cubic yttrium oxide (Ia$\bar{3}$), vacancy–Ca complex (Vac$_{O}$–Ca$_{Y}$), charge 0, spin 1/2, on the Y site with 6 O at a mean 2.28 Å, about C1 symmetry, nucleus: O with 4 Y at 2.25 to 2.32 Å, 4.54 Å from the atom with the most spin / PBEsol on HSE06 geometries / Fermi contact hyperfine coupling a$_{iso}$ of ¹⁷O: -8.76 MHz / axial component of the ¹⁷O hyperfine tensor, (A∥ − A$_{iso}$)/2: -2.05 MHz / ¹⁷O quadrupole coupling constant: 0.54 MHz / net unpaired spin inside the atomic Voronoi polyhedron: 0.035 electrons
wurtzite Al$_{0.67}$Sc$_{0.33}$N(0001) film sandwiched between Ta-terminated TaN(111) electrodes under short-circuit conditions, 8 cation planes thick, ordered alloy with zigzag chains of the rarer cation, rock-salt TaN strained to fit the film, abrupt single-domain model, polarized from bottom to top, with one N moved from the film's outermost layer into the electrode at the bottom interface, one per 55 Å², neutral cell, planes counted from the interface that the polarization points away from / r²SCAN+rVV10 (remark: not checked against measurements; the electrode is strained by up to 5.4%; an electrode reconstructed) / Fermi-level-referenced band shift from the defect at cation plane 7: -0.09 eV / Fermi-level-referenced band shift from the defect at cation plane 8: -0.01 eV
hexagonal wurtzite GaN having Ca on 18.8% of its cation sites and compensating vacancies on 6.25% of its N sites, stress-free, Ga$_{39}$Ca$_9$N$_{45}$ SQS supercell, one configuration, monodomain / r2SCAN (remark: the same calculation in r2SCAN+rVV10 missed its lab check) / piezoelectric modulus d$_{33}$: 6.4 pm/V / piezoelectric modulus d$_{31}$: -2.9 pm/V / piezoelectric modulus d$_{15}$: -5.0 pm/V / substrate-clamped piezoelectric response d33,f along c: 4.45 pm/V
TiB2 (P6/mmm), Bi migration by the vacancy mechanism, on Ti's site, paired with a vacancy of Ti / optB86b-vdW on r²SCAN geometries (remark: not checked against measurements; an upper bound; activation energies built on it missed their lab check) / migration barrier within the (001) plane: 5.55 eV / upper limit on the migration energy for diffusion in all three dimensions: 8.64 eV / E$_{saddle}$,max (solute hops) − E$_{min}$ (solute–vacancy pair): 0.99 eV
F_i defect in amorphous In-Ga-Zn oxide, cation ratio In:Ga:Zn = 5:1:3, site-averaged / DD-PBE0 + transition-state theory with r²SCAN prefactors (remark: a learned potential made the glass; not checked against measurements; a lower hop is often missed; one hop doesn't show how mobile it is) / log10 of the lowest-barrier F jump rate, s⁻¹, charge state -1, T = 100 °C: 0.1 / log10 of the lowest-barrier F jump rate, s⁻¹, charge state -1, T = 250 °C: 3.8 / log10 of the lowest-barrier F jump rate, s⁻¹, charge state -1, T = 400 °C: 5.9
rutile TiO2 (P42/mnm), Ga on Ti's site next to Ga on Ti's site, charge -1, spin 1/2, about C2 symmetry / HSE06 (remark: this charge is never the stable one) / total gallium spin population: -0.01 electrons / total oxygen spin population: 1.04 electrons / total titanium spin population: -0.03 electrons
Ta solute at the fcc Rh Σ3 (112)[1$\bar{1}$0] STGB, replacing Rh, 2.83 solute atoms per nm² / LAK + Landauer transport (remark: the same calculation in r2SCAN missed its lab check on pure metals' clean boundaries; the solute hardly binds there; the solute's site lies off the boundary plane; may not be converged) / ΔRA relative to the clean boundary: 0.136 fΩ m² / specific resistance (resistance × area): 0.484 fΩ m² / mean probability of electron backscattering at the interface: 53.0 % / conductance per area from the Landauer formula: 1.095 ×10¹⁵ S/m²
monoclinic HfO2 (P21/c), Lu on Hf's site next to Nb on Hf's site, charge +1, spin 1/2, about C1 symmetry, nucleus: Hf with 7 O at 2.03 to 2.29 Å, 2.14 Å from the atom with the most spin / PBEsol on HSE06 geometries (remark: the isotropic part lacks core polarization) / isotropic hyperfine coupling constant of ¹⁷⁷Hf: -12.4 MHz / ¹⁷⁷Hf anisotropic hyperfine parameter b (A∥ = a + 2b): -0.39 MHz
bare (110)-oriented tungsten surface, Cl atom (bonded to Ta, and to 2 W of the surface; one of 2 alike) of intact adsorbed TaCl5, coverage = 0.88/nm2 / RPBE ΔSCF on r²SCAN+rVV10 geometries (remark: not checked against measurements; partly dissociated, with a bond stretched by over 18%; at best metastable, as a reacted form is lower) / ΔE$_B$(Cl 2p3/2) + Φ(adsorbate-free surface), relative to the average over 5 Cl bonded to Ta in gaseous TaCl$_5$: -1.98 eV
H_i defect in amorphous In-Ga-Mg oxide, cation ratio In:Ga:Mg = 1:1:1, O of the OH group coordinated to 1 In + 2 Mg, avg. of 4 sites, ε$_F$ at CBM, vs. 1/2 H$_2$ / HSE06 (remark: a learned potential made the glass; not checked against measurements) / defect formation energy, q = +1: -0.59 eV
amorphous InGaZnO$_4$ surface model (OH coverage = 6.9 nm⁻²), band of the bend of OH bonded to Ga and In (mixed with the Si-O stretch of O bonded to Ga and Si; one mode per cell) at the reacting site after the step O-H* + O-SiH3* → (O)2SiH2* + H2 (earlier: SiH3(NiPr2) binds at O-H and loses NiPr2 as HNiPr2), cell area 1.2 nm² / PBEsol (remark: not checked against measurements; one small patch, and a learned potential made the glass; the product may have lower forms) / IR band intensity per simulation cell (electric field along the surface normal): 25 km/mol
pristine Si$_{0.5}$Ge$_{0.5}$(100) with buckled dimers in a p(2×2) arrangement, Cl atom (bonded to Al, and to Si of the surface) of intact adsorbed AlMe2Cl, coverage = 0.82/nm2 / HSE06 ΔSCF on r²SCAN+rVV10 geometries (remark: not checked against measurements; one random arrangement of the alloy; at best metastable, as a reacted form is lower) / ΔE$_B$(Cl 2p3/2) relative to gaseous Me2AlCl, Cl bonded to Al: -0.93 eV
Ta on the Al site at the Σ3 (111)[1$\bar{1}$0] symmetric tilt grain boundary of CsCl-type NiAl, number of solute atoms per unit GB area = 3.52 nm⁻² / r2SCAN / closest Ta-Ni approach: 2.59 Å / closest Ta-Al approach: 2.98 Å / QTAIM (Bader) atomic charge of the Ta solute: 1.26 e / Δδ$_n$ (normal expansion, relative to clean GB): 0.13 Å
bare Al(111) facet, reaction O2 → O* + O* (dissociative adsorption), 1.10 nm² surface cell / r²SCAN+rVV10 / change in the product's energy relative to the separated reactants on including ZPE: 0.08 eV
Pbca-type antipolar ZrO$_2$ with a cation-site Al fraction of 12.5% and a compensating O-site vacancy fraction of 3.12%, dopants filled successively into adjacent cation planes normal to the polar-phase c axis, σ = 0, Zr$_{28}$Al$_4$O$_{62}$ supercell / r²SCAN+rVV10 / CN_eff(Al): 5.2 / average bond distance of Al to its bonded neighbors: 1.917 Å / CN_eff(Zr): 6.7 / average bond distance of Zr to its bonded neighbors: 2.140 Å / CN_eff(O): 3.3 / average bond distance of O to its bonded neighbors: 2.104 Å
exchange reaction ReF6(g) + AlCl3(g) → ReClF5(g) + AlCl2F(g) / r²SCAN-D4//ωB97X-D3(BJ) (remark: not checked against measurements; strong spin-orbit coupling is left out) / transition-state enthalpy at 298 K relative to the separated reactants, doublet path, step 2 of 2: -25.3 kJ/mol
C-type dysprosium oxide, Be substitutional on Dy, Wyckoff site 8a, coordination number 6 with O ligands, mean distance 2.28 Å, each chemical potential equal to the energy per atom of the pure element / r²SCAN with HSE06 band edges (remark: the guest's 4f shell is frozen; not checked against measurements) / formation energy (E$_F$ = E$_g$/2): 5.39 eV / equilibrium charge state for a mid-gap Fermi level: -1 e
one Cl atom on free-standing pristine monolayer 1H-WSe2, at the transition state for passing through / rev-vdW-DF2 on r²SCAN+rVV10 geometries (remark: bonds of the sheet break open; new bonds form within the sheet) / total spin moment M$_s$: 1 μ_B
F-43m ZnTe host with copper incorporated at 3.12% of the zinc lattice positions (5.6×10²⁰ cm⁻³), periodically repeated neutral impurity, at the pure host's r2SCAN+rVV10 lattice constants, SOC not included / TASK on r²SCAN geometries (remark: not checked against measurements) / L-valley energy relative to the conduction band minimum in the undoped host: 0.259 eV / shift of the L-point conduction band valley relative to E$_C$ after doping: 0.002 eV
the aqueous reaction H3PO4 + In(OH)2(OInCl2(H2O))(H2O) → P(O)(OH)2(OInCl2(H2O)) + In(OH)3(H2O), undissociated molecules at 1 mol/L in pure water, no explicit solvent / r²SCAN-D4/SMD//B3LYP-D4 (remark: checked against only a few measurements) / G(products) − G(reactants) at 25 °C: 5.5 kJ/mol
the reaction MoCp(CO)2(NO)* → Mo(cyclo[CCHCHCHCH])(CO)2(NO)* + H* on Mo(321) precovered with 10.8 H per nm², 1.67 nm² cell / harmonic transition-state theory on rev-vdW-DF2 (remark: this method missed its lab check on clean surfaces' barriers; an adsorbed state may be short-lived; may be too fast, as any rise to the separated fragments isn't counted) / 200 °C forward rate constant, log10(k/s⁻¹): -1.7 / 300 °C forward rate constant, log10(k/s⁻¹): 0.7 / 400 °C forward rate constant, log10(k/s⁻¹): 2.5
a free-standing (011) film of 6 cation layers cut from polar orthorhombic (Pca21) ZrO2, polar axis c, bare / HSE06 on r²SCAN+rVV10 geometries (remark: not checked against measurements; includes the effect of the field from its faces' net charge; it may have no barrier to the lower form; only metastable) / slab energy in excess of the bulk crystal divided by the total area of both surfaces: 1.646 J/m² / ΔE$_{tot}$ w.r.t. the bulk P21/c phase: 710.4 meV per cation
CH$_3$CC* → CH$_2$CC* + H* on Al/Cu-terminated η2-CuAl(001) (axes b < c < a) / harmonic transition-state theory on r²SCAN+rVV10//rev-vdW-DF2 (remark: the same calculation in rev-vdW-DF2 missed its lab check on barriers) / 200 °C forward rate constant, log10(k/s⁻¹): -1.7 / 300 °C forward rate constant, log10(k/s⁻¹): 0.5 / 400 °C forward rate constant, log10(k/s⁻¹): 2.1 / log10 of the reverse rate coefficient in s⁻¹ per surface site at 300 °C, for unit coverages of the reacting species: 2.1
Mo(CH$_2$CHCH$_2$)$_4$ + BH$_3$ → MoH(CH$_2$CHCH$_2$)$_3$ + BH$_2$CH$_2$CHCH$_2$ (gas-phase ligand exchange) / PW6B95-D3(BJ)//ωB97X-D3(BJ) (remark: not checked against measurements) / Δ$_r$H(298 K): 30.1 kJ/mol
amorphous multicomponent oxide with In, Ga and Zn cations in a mole ratio of 2:1:3, 16 O atoms (those within 4 Å of the defect) at an O vacancy holding one H (charge +1; as H on metal; the missing O was bonded to 3 In; nearest metals In at 2.1 Å, In at 2.2 Å, In at 2.6 Å, Ga at 2.7 Å and Ga at 3.2 Å) / r2SCAN (remark: not checked against measurements; a learned potential made the glass; without the cell's charged background, about 0.2 eV higher per unit of positive charge) / average initial-state O 1s core-level binding energy shift relative to the same atoms in the defect-free structure: 0.15 eV
ligand-exchange reaction (cod)Pt(CH$_3$)$_2$ + SiH$_2$Cl$_2$ → (cod)PtH(CH$_3$) + SiHCl$_2$CH$_3$ in the gas phase, cod: 1,5-cyclooctadiene / ωB97X-D3(BJ) / molar entropy of the transition structure for elementary step 2 of 2 on the singlet PES relative to the separated reactants (298 K, 1 bar): -180.7 J/(mol K) / ZPE contribution to ΔH‡ referenced to infinitely separated reactants (singlet channel, step 2 of 2): 4.8 kJ/mol
GaAs (gallium arsenide), vacancy–Cu complex (Vac$_{As}$–Cu$_{Ga}$), charge +1, atom: Ga with 3 As at 2.39 to 2.40 Å, 3.0 Å from the defect / r2SCAN / ground-state Bader charge of Ga: 0.62 e / change in Ga Bader charge relative to the perfect crystal: -0.05 e
C (Fd-3m), B on C's site next to S on C's site, charge -1, atom: C with 3 C at 1.53 to 1.54 Å and 1 B at 1.55 Å, 1.5 Å from the defect / HSE06 ΔSCF on r²SCAN geometries (remark: such values missed their lab check; one k-point can split like atoms by about 0.3 eV) / C 1s BE shift vs. pristine crystal: -2.02 eV
C on O's site near the interface of amorphous Al2O3 on amorphous InGa3Zn2O8, 5.9 Å into the amorphous InGa3Zn2O8 from interface 1 / HISS (remark: one site in one model; shallow levels aren't counted; includes a wider rearrangement of the stack) / thermodynamically stable charge state for all Fermi levels in the gap of amorphous InGa$_3$Zn$_2$O$_8$: 6 e
gas-phase dissociative ionization e⁻ + CoEt(CO)4 → Co(CO)4 + C2H5⁺ + 2 e⁻ / ωB97M-V//ωB97X-D3(BJ) (remark: not checked against measurements; the double hybrid and the other functionals disagree) / reaction threshold energy from thermochemistry at 0 K: 9.46 eV
an adatom of H on free-standing monolayer ZrNCl (β) / HSE06 (remark: depends on the cell's size; the same atoms are lower as another defect; such values missed their lab check) / E(+/0) - E$_{VBM}$: 2.47 eV / E$_{CBM}$ - E(+/0): 0.42 eV / ε(+1/0) − E$_{vac}$: -4.96 eV
layered hexagonal (held flat) ZnO with Be on 25% of the cation sites, clamped to the wurtzite phase's (0001) plane at -2% biaxial strain, one quasi-random Zn36Be12O48 cell / PBEsol (remark: the same calculation in HSE06 missed its lab check) / theoretical band gap (counting any defect levels): 1.52 eV